Calculated properties

crystal & symmetry & case & theory & remark & result \\
\hline
Al2CTe & R3m & point defect Si_Al (4-fold site), substituted fraction x = 1/32 & LDA & doubtful: it includes the strain energy of another functional's geometry & substitutional energy 0.9 eV \\
(010)-oriented GaAl2As2Sb surface & Cm & film 4.2 angstroms in thickness & PBE & - & conduction band minimum below the vacuum level 3.6 eV \\